DFT results

We ran DFT (r2SCAN) on ruthenia (space group No. 136) (rutile-type, [001] shear of (110) planes, otherwise stress-free) (remark: this method missed its lab check; run without spin, though a magnetic state lies lower at the highest stress; in r2SCAN an instability sets in before the peak) and found that its τ_ideal/G is 0.243.